Cu2HfSe3 (C2/m), Se vacancy, site 4i at 0.42 0 0.65 by DD-RSH-CAM → (2+/0) charge transition level above the VBM 0.64 eV, (2+/0) charge transition level below the CBM 0.82 eV
AuRhNiZr (Pmmm, No. 47) by r2SCAN → main component V_zz of the EFG tensor at Au 9.93 ×10²¹ V/m², EFG asymmetry parameter η at the Au site 0.30
Sr4Ag3Au (Pmm2), 197Au Mössbauer spectrum by r2SCAN → nuclear quadrupole splitting of Au 1.35 mm/s, main component V_zz of the EFG tensor at Au 11.7 ×10²¹ V/m², EFG asymmetry parameter η at the Au site 0.74
TcTlKCl6 (P-31c, No. 163) by r2SCAN with spin–orbit coupling → local orbital moment on Tc for spin quantisation along the c axis -0.023 μ_B, Tc orbital moment for magnetization along [1 −1 0] -0.023 μ_B
MoCaKCl6 (P-31c, No. 163) by r2SCAN with spin–orbit coupling → local orbital moment on Cl for spin quantisation along the c axis 0.002 μ_B, Cl orbital moment for magnetization along [1 −1 0] 0.002 μ_B
Ir5Rh2Fe (I4/mmm, No. 139) by r2SCAN → main component V_zz of the EFG tensor at Fe -0.57 ×10²¹ V/m²
Au3Cr (I4/mmm, No. 139) by r2SCAN with spin–orbit coupling → magnetic anisotropy constant K 1.11 MJ/m³, MAE 0.47 meV per magnetic atom
ZnIr2B2 (I4/mmm, No. 139) by HSE06 with spin–orbit coupling → intrinsic electrical conductivity in the a direction divided by the relaxation time at 300 K 140 ×10¹⁸ per Ω m s, intrinsic electrical conductivity in the a direction divided by the relaxation time at 600 K 160 ×10¹⁸ per Ω m s, intrinsic electrical conductivity in the a direction divided by the relaxation time at 900 K 180 ×10¹⁸ per Ω m s, σ_c/τ (undoped, 300 K) 12 ×10¹⁸ per Ω m s, σ_c/τ (undoped, 600 K) 13 ×10¹⁸ per Ω m s, σ_c/τ (undoped, 900 K) 15 ×10¹⁸ per Ω m s